First-principles data

## free film of brookite (Pbca) TiO2, bare, from bulk and surface energies alone
PBEsol on r2SCAN+rVV10 geometries results
remark: the same calculation in r2SCAN+rVV10 missed its lab check; probably wrong, as the bulk phases come out in the wrong order
thickness above which it is more stable than the rutile (P42/mnm) phase (at that phase's density): 2.3 nm